Computed values

compound & case & theory & remark & sole stable charge state within the GaN band gap [e] \\
\hline
an N vacancy near the interface of pseudomorphic Al0.25Ga0.75N on GaN(0001) & 6.2 Å into the GaN from interface 2, the N face, (000-1), of GaN against Al0.25Ga0.75N, at a site bonded to 4 Ga & DFT (r2SCAN) & one site in one model; shallow levels aren't counted & 1 \\
N dangling bond (backed by three Ga) with added H near the interface of SiO2 on GaN(1-100) & 1.0 Å into the GaN from interface 1 & HISS & one site in one model; shallow levels aren't counted; a lower structure may be missing & 0.00 \\
a Ga dangling bond (backed by three N) with added F near the interface of Al2SiO5 on GaN(0001) & 0.8 Å into the GaN from interface 1, the Ga face, (0001), of GaN against Al2SiO5 & DFT (r2SCAN) & one site in one model; shallow levels aren't counted; a lower structure may be missing; the passivant also bonds to other atoms & 0.00 \\
O vacancy close to the GaN(0001)/Al2O3 interface & 3.8 Å into the amorphous Al2O3 from interface 2, the N face, (000-1), of GaN against Al2O3, at a site bonded to 4 Al & hybrid DFT (HSE06) & one site in one model; shallow levels aren't counted; a lower structure may be missing & 2 \\